| compound | space group | theory | density [g/cc] | cohesive energy per atom [eV per atom] | Fermi-level density of states [per eV per atom] |
|---|---|---|---|---|---|
| AlLa2Lu | P4/mmm | r²SCAN | 6.85 | 4.12 | 0.914 |